With r²SCAN, we obtain for Sr2Pd3Zn2 [C2/m] a ρλ along the worst axis of 23.2 ×10⁻¹⁶ Ω m².
With r²SCAN+rVV10, we obtain for Ba3Ag2 [I4/mmm] an elastic constant C11 of 38.3 GPa, an elastic constant C12 of 12.0 GPa, an elastic constant C13 of 12.3 GPa, an elastic constant C33 of 31.2 GPa, an elastic constant C44 of 9.2 GPa and an elastic constant C66 of 6.8 GPa.
Calculations on orthorhombic Bi2TiO5 [Pnma] with r²SCAN yield an electron DOS effective mass of 2.5 m₀, an effective DOS N_c (T = 300 K) of 9.8e+19 cm^-3, an energy difference between the first and second conduction bands of 0.06 eV, a m_h of 1.8 m₀, a density of states effective mass of holes of 4.7 m₀ and an effective density of states for holes at room temperature of 2.6e+20 cm^-3.
Calculations on Fr4K2BiSb [P-6m2] with r²SCAN+rVV10 yield an electron DOS effective mass of 0.12 m₀, an effective DOS N_c (T = 300 K) of 9.9e+17 cm^-3, an energy difference between the first and second conduction bands of 1.78 eV, a m_h of 1.9 m₀, a density of states effective mass of holes of 4.0 m₀ and an effective density of states for holes at room temperature of 2e+20 cm^-3.
With r²SCAN+rVV10, we obtain for trigonal EuCd2Sb2 [P-3m1] a σ_abs/V for a small spherical nanoparticle in water at λ = 400–700 nm of 6.4 μm²/μm³ and a σ_abs/V for a small spherical nanoparticle in water at λ = 700–1350 nm of 2.4 μm²/μm³.
Calculations on Cs3TaF8 [P63mc] with r²SCAN yield a convex hull distance ΔE_hull of 0.0 meV per atom, a cohesive energy (E_coh) of 4.80 eV atom⁻¹, a crystal density of 5.03 g/cm³ and a formation energy E_f calculated with spin–orbit coupling (SOC) of -3.383 eV atom⁻¹.
Calculations on TlDyTe2 [R-3m] with HSE06 (remark: 4f levels left out) yield a theoretical E_g of 0.95 eV.
With r²SCAN+U, we obtain for monoclinic LiMn3(PO4)3 [C2/c] an E_f of -2.39 eV atom⁻¹.
Calculations on tetragonal FeCoIr2 [P4/mmm] with r²SCAN yield a σ_abs/V for a small spherical nanoparticle in water at λ = 400–700 nm of 8.0 μm²/μm³ and a σ_abs/V for a small spherical nanoparticle in water at λ = 700–1350 nm of 2.4 μm²/μm³.
Calculations on tetragonal BaSrCa2Au [P4/mmm] with r²SCAN yield a L* of 82, a CIELAB a* of 5, a CIELAB b* of 4 and a C* of 7.
With r²SCAN, we obtain for monoclinic Y2Ir2Si2C [C2/m] a PDOS(E_F) of yttrium 4d orbitals per eV per atom of Y of 0.55, a PDOS(E_F) of iridium 5d orbitals per eV per atom of Ir of 0.44, a PDOS(E_F) of silicon 3p orbitals per eV per atom of Si of 0.21 and a PDOS(E_F) of carbon 2p orbitals per eV per atom of C of 0.21.
With r²SCAN+rVV10, we obtain for triclinic RbGdP2S6 [P-1] an E_f of -1.14 eV atom⁻¹.
Calculations on orthorhombic Sr2HfSe4 [Pbam] with r²SCAN+rVV10 yield a K/G of 1.86, a longitudinal wave speed c_L of 3.92 km/s, a S-wave velocity V_S of 2.19 km/s, an average sound speed v_avg of 2.44 km/s, a characteristic Debye temperature Θ of 240 K and a lower limit of lattice thermal conductivity of 0.50 W/(m K).
Calculations on orthorhombic TlCaZrF7 [Cmcm] with HSE06 yield a theoretical smallest direct band-gap energy E_g,dir of 6.78 eV, a theoretical SOC-corrected band gap of 6.42 eV and a theoretical E_g^dir (with SOC) of 6.48 eV.
Calculations on triclinic C12H21NO2 [P-1] with r²SCAN+rVV10 yield an electric field gradient V_zz at N of -11.1 ×10²¹ V/m², an asymmetry parameter η of the N EFG tensor of 0.50, a magnitude of e²qQ/h at the N site of 5.51 MHz and a max. NQR freq. (N) of 4.82 MHz.
With r²SCAN+rVV10, we obtain for monoclinic La4GeAs2S [P2/m] a PDOS(E_F) of sulfur 3p orbitals per eV per atom of S of 0.009.